{"compound": "Si on a Hf site at the (110) twin boundary of monoclinic HfO2", "system": "charge state q = 0, one solute per 1.15 nm² of boundary", "method": "r2SCAN", "remark": "not checked against measurements", "segregation energy from a substitutional site in bulk HfO2 (negative if bound) (most stable site) [eV]": -1.21}